DFT results

- the reaction Ru(dmbd)(CO)3* → Ru(dmbd)(CO)2* + CO* on Ru(0001) precovered with 7.5 NH per nm², 1.59 nm² cell, dmbd: 2,3-dimethylbutadiene: harmonic transition-state theory on optB88-vdW//rev-vdW-DF2 (remark: the same calculation in rev-vdW-DF2 missed its lab check on clean surfaces' barriers; the layer has a lower arrangement that the search missed; may be too fast, as any rise to the separated fragments isn't counted) common logarithm of the reaction probability per surface collision from the gas phase at 300 °C, layer blocking not included 0.0
- surface reaction BH3_ads → BH2_ads + H_ads on Ir(211) with 3.7 × 10¹⁴ cm⁻² of preadsorbed B, in-plane cell area 1.09 nm²: harmonic transition-state theory on rev-vdW-DF2 (remark: this method missed its lab check on clean surfaces' barriers; no saddle was found on the path) log10 of the reactive sticking probability at 300 °C 0.0
- reaction Rh(MeCp)(chd)* → Rh(chd)* + (MeCp)* on Rh(211) precovered with 7.9 O per nm², 1.78 nm² cell, chd: 1,3-cyclohexadiene: harmonic transition-state theory on RPBE//rev-vdW-DF2 (remark: the layer rearranges into a higher form than its reference, and a lower one may exist; may be too fast, as any rise to the separated fragments isn't counted) common logarithm of the reaction probability per surface collision from the gas phase at 300 °C, layer blocking not included -23.3
- reaction Cu(Me-amd)* → Cu(CH3NC(CH3)NCH2)* + H* on Al-terminated θ-CuAl2(001) precovered with 15.7 Al per nm², 1.46 nm² cell, Me-amd: N,N'-dimethylacetamidinate: harmonic transition-state theory on RPBE//rev-vdW-DF2 (remark: the surface itself rearranges; no saddle was found on the path; may be too fast, as any rise to the separated fragments isn't counted) log10 of the reactive sticking probability at 300 °C 0.0
- MoI4(ads) → MoI3(ads) + I(ads) on Mo(110) at a NH precoverage of 10.7 nm⁻², in-plane cell area 1.12 nm²: harmonic transition-state theory on r2SCAN+rVV10//rev-vdW-DF2 (remark: the same calculation in rev-vdW-DF2 missed its lab check on clean surfaces' barriers; the barrier may be far too high, as the path may not begin at the reactant's lowest pose; the layer rearranges into a higher form than its reference, and a lower one may exist; may be too fast, as any rise to the separated fragments isn't counted) common logarithm of the reaction probability per surface collision from the gas phase at 300 °C, layer blocking not included 0.0
- reaction Ni(tmeda)Cl2* → NiCl2* + tmeda* on Ni/Si-terminated NiSi(111) precovered with 2.6 Si per nm², 1.54 nm² cell, tmeda: tetramethylethylenediamine: harmonic transition-state theory on rev-vdW-DF2 (remark: this method missed its lab check on clean surfaces' barriers; the saddle has no imaginary mode on a rigid slab; the surface itself rearranges; DFT didn't follow the whole path; may be too fast, as any rise to the separated fragments isn't counted; further bonds break past the saddle) log10 of the reactive sticking probability at 300 °C 0.0
- SiH3N(CH3)2* → SiH2N(CH3)2* + H* on F-precovered, Si-terminated tetragonal MoSi2(112) (14.5 F/nm²), in-plane cell area 1.24 nm²: harmonic transition-state theory on optB88-vdW//rev-vdW-DF2 (remark: the same calculation in rev-vdW-DF2 missed its lab check on clean surfaces' barriers; the layer has a lower arrangement that the search missed; the barrier may be too high, as the path starts above the reactants' lowest state; the surface itself rearranges; the layer rearranges into a higher form than its reference, and a lower one may exist; may include a further rebuilding of the surface; may be too fast, as any rise to the separated fragments isn't counted) common logarithm of the reaction probability per surface collision from the gas phase at 300 °C, layer blocking not included -8.3
- Al(CH3)2Cl* dissociation into Al(CH3)2* and Cl* on Al-terminated Al3Ti(110) with 15.0 preadsorbed F atoms per nm², in-plane cell area 1.4 nm²: harmonic transition-state theory on rev-vdW-DF2 (remark: this method missed its lab check on clean surfaces' barriers; the layer has a lower arrangement that the search missed; the surface itself rearranges; the layer rearranges into a higher form than its reference, and a lower one may exist; may include a further rebuilding of the surface; any barrier to entering the layer is left out; only an estimate, as no saddle converged; may be too fast, as any rise to the separated fragments isn't counted) common logarithm of the reaction probability per surface collision from the gas phase at 300 °C, layer blocking not included 0.0
- Si3H8* dissociation into SiH3SiHSiH3* and H* on Si-terminated TaSi2(10-12) with 7.9 preadsorbed Br atoms per nm², in-plane cell area 1.53 nm²: harmonic transition-state theory on rev-vdW-DF2 (remark: this method missed its lab check on clean surfaces' barriers; the layer has a lower arrangement that the search missed; the surface itself rearranges; the layer rearranges into a higher form than its reference, and a lower one may exist; may include a further rebuilding of the surface; only an estimate, as no saddle converged) common logarithm of the reaction probability per surface collision from the gas phase at 300 °C, layer blocking not included -17.4
- SiCl4(ads) → SiCl3(ads) + Cl(ads) on tetragonal WSi2(112) (Si termination, Cl precoverage 8.0 nm⁻²), in-plane cell area 1.24 nm²: harmonic transition-state theory on rev-vdW-DF2 (remark: this method missed its lab check on clean surfaces' barriers; the layer has a lower arrangement that the search missed; the barrier may be too high, as the path starts above the reactants' lowest state; the surface itself rearranges; the layer rearranges into a higher form than its reference, and a lower one may exist; may include a further rebuilding of the surface; may be too fast, as any rise to the separated fragments isn't counted) common logarithm of the reaction probability per surface collision from the gas phase at 300 °C, layer blocking not included -27.2
- AlI3* → AlI2* + I* on Al/Ni-terminated NiAl(110) with 1.2 iPr-dad per nm², 1.64 nm² cell, iPr-dad: 1,4-diisopropyl-1,4-diazabutadiene: harmonic transition-state theory on optB88-vdW//rev-vdW-DF2 (remark: the same calculation in rev-vdW-DF2 missed its lab check on clean surfaces' barriers; an earlier saddle may be higher; may be too fast, as any rise to the separated fragments isn't counted) common logarithm of the reaction probability per surface collision from the gas phase at 300 °C, layer blocking not included 0.0
- Si2Cl6* dissociation to 2 SiCl3* on Mo3Si(110) (Si-terminated) with a preadsorbed CO coverage of 3.0 nm⁻², in-plane cell area 1.35 nm²: harmonic transition-state theory on optB88-vdW//rev-vdW-DF2 (remark: the same calculation in rev-vdW-DF2 missed its lab check on clean surfaces' barriers; any barrier to entering the layer is left out; DFT didn't follow the whole path; may be too fast, as any rise to the separated fragments isn't counted) common logarithm of the reaction probability per surface collision from the gas phase at 300 °C, layer blocking not included -2.5
- SiH2I2* → SiH2I* + I* on Cl-precovered Co/Si-terminated CoSi(100) (8.5 Cl/nm²), in-plane cell area 1.17 nm²: harmonic transition-state theory on optB88-vdW//rev-vdW-DF2 (remark: the same calculation in rev-vdW-DF2 missed its lab check on clean surfaces' barriers; the saddle has no imaginary mode on a rigid slab; the surface itself rearranges; the layer rearranges into a higher form than its reference, and a lower one may exist; the barrier may be too low, as DFT didn't follow the whole path) common logarithm of the reaction probability per surface collision from the gas phase at 300 °C, layer blocking not included -24.6
- the reaction IrCl(CO)3* → IrCl(CO)2* + CO* on Al/Ir-terminated IrAl(110) precovered with 5.9 Cl per nm², 1.02 nm² cell: harmonic transition-state theory on optB88-vdW//rev-vdW-DF2 (remark: the same calculation in rev-vdW-DF2 missed its lab check on clean surfaces' barriers; the surface itself rearranges; the layer rearranges into a higher form than its reference, and a lower one may exist; may be too fast, as any rise to the separated fragments isn't counted; further bonds break past the saddle) common logarithm of the reaction probability per surface collision from the gas phase at 300 °C, layer blocking not included 0.0
- the reaction Ni(CH2CHCH2)2* → Ni(CH2CHCH2)* + CH2CHCH2* on Si-terminated NiSi2(111) precovered with 5.2 CH3 per nm², 1.15 nm² cell: harmonic transition-state theory on RPBE//rev-vdW-DF2 (remark: the barrier may be too high, as the path starts above the reactants' lowest state; the saddle has no imaginary mode on a rigid slab; may be too fast, as any rise to the separated fragments isn't counted) common logarithm of the reaction probability per surface collision from the gas phase at 300 °C, layer blocking not included -13.7